{"compound": "N_1 on Rh(100)", "method": "r2SCAN+rVV10", "remark": "the program warned about an electronic state", "shortest interatomic distance to Rh at the equilibrium adsorption site (lowest in energy) [angstrom]": 2.01, "z_ad − z_top(clean) at the lowest-energy site [angstrom]": 0.77, "q_Bader at the most stable adsorption site [e]": -0.83, "abs(m_s) of the adatom from Hirshfeld partitioning, lowest-energy adsorption site [μ_B]": 0.00}